DFT results

Al<sub>2</sub>Ca<sub>4</sub>GaO<sub>10</sub>Sc in P2<sub>1</sub>/c / hybrid DFT (HSE06) / formation energy -3.02 eV per atom
Ge<sub>4</sub>O<sub>12</sub>Sr<sub>2</sub>Th in P4/nbm / DFT (r2SCAN) / formation energy -2.55 eV per atom
NiGaAl in F-43m / DFT (r2SCAN) / formation energy -0.40 eV per atom
ordered Mg<sub>0.5</sub>Hg<sub>0.25</sub>Zn<sub>0.25</sub>O in Pmn2<sub>1</sub> / hybrid DFT (HSE06) / formation energy -1.77 eV per atom
LiNbO<sub>2</sub> in P6<sub>3</sub>/mmc / hybrid DFT (HSE06) / formation energy -2.49 eV per atom
CsY2Te3 in P-6m2 / r²SCAN+rVV10 / formation energy -1.62 eV per atom
Cs<sub>2</sub>H<sub>6</sub>KY in R-3m / DFT (r2SCAN) / formation energy -0.36 eV per atom
Cd<sub>4</sub>HgTi<sub>2</sub>V<sub>5</sub>W<sub>2</sub> in P4/mmm, spin polarisation off / DFT (r2SCAN) / formation energy -0.01 eV per atom
Al<sub>3</sub>C<sub>3</sub>Y in Pnma / DFT (r2SCAN) / formation energy -0.43 eV per atom
H<sub>2</sub>Li<sub>4</sub>O<sub>3</sub> in I4/mmm / optB86b-vdW / formation energy -1.72 eV per atom
ReRh<sub>3</sub>W<sub>2</sub> in P2/c / DFT (r2SCAN) / formation energy -0.20 eV per atom
BaFeO4 in Pnma / r²SCAN+rVV10 / formation energy -1.95 eV per atom